crystal; symmetry; case; functional; V/N [Å3/atom]
tetragonal CuMg4O5; I4/mmm; biaxial ε∥ = +2%, (001) plane; DFT (PBEsol); 9.5
rhombohedral O4TiZr; R-3m; 3 GPa; SevenNet-0 (machine-learned potential); 10.3
ZrNb7N8; C2/m; -; PET-OMAD-S (machine-learned potential); 10.7
Ba2ZrTiO6; P4/mmm; -1.2% uniaxial strain along [110]; DFT (PBE); 14.1